Computed values

[HSE06 on r2SCAN geometries] a-InGaZnO4 (cooling rate 270 K/ps), H atom (neighbours Ga at 1.79 Å (which has 4 O), In at 1.94 Å (4 O); nearest O at 2.53 and 2.64 Å) at an O vacancy holding one H (charge +1; as H on metal; the missing O was bonded to 2 In and 1 Ga; nearest metals Ga at 1.5 Å, In at 2.2 Å, In at 2.7 Å, Ga at 3.5 Å and Ga at 3.6 Å) (remark: such values missed their lab check, which had only other elements; a learned potential made the glass): nuclear quadrupole coupling constant C_Q of ²H = 0.059 MHz, asymmetry parameter of the nuclear quadrupole interaction = 0.18
[HSE06 on r2SCAN geometries] a-In–Ga–Zn–O with cation ratio In:Ga:Zn = 3:1:1, O atom (bonded to 2 In and 1 Ga; 2.91 Å from the defect) at an O vacancy holding two H (charge 0; as two H on metals; the missing O was bonded to 2 In and 2 Zn; nearest metals Zn at 1.9 Å, In at 2.2 Å, Zn at 2.5 Å, In at 2.5 Å and Zn at 3.0 Å) (remark: such values missed their lab check; a learned potential made the glass): ¹⁷O quadrupolar coupling constant C_Q = 2.61 MHz
[PBEsol] a single Cu adatom on Cu(111) with Mg in a quarter of its top layer (remark: the same calculation in r2SCAN+rVV10 missed its lab check on metal adatoms; the added element's arrangement is assumed): energy change on adsorbing an isolated atom on the surface (negative if bound) = -3.377 eV
[r2SCAN + Kubo-Greenwood on PBEsol geometries] TiSi2 (space group Fddd), titanium atoms randomly occupying silicon lattice sites, 18% of Si sites, equivalent to 11.9 per 100 total lattice sites, no thermal vibrations, isotropic average (remark: not checked against measurements; a cell changed shape, which a film might not allow): ρ_res = 169 uOhm cm, ρ_res/c (c = defect concentration) = 14 μΩ cm per % of sites